| Formula | System | Functional | Remark | ⁷¹Ga quadrupole coupling C_Q (eQV_zz/h) [MHz] |
|---|---|---|---|---|
| amorphous InGaZnO4 of low density (4.75 g/cm³) | Ga atom (bonded to 4 O; 2.58 Å from the defect) at an O vacancy (charge +2; the missing O was bonded to 1 In and 2 Ga; nearest metals In at 2.5 Å, Ga at 2.6 Å, Ga at 2.8 Å, Zn at 3.3 Å and Zn at 3.3 Å) | HSE06 on r2SCAN geometries | such values missed their lab check; a learned potential made the glass | 27.9 |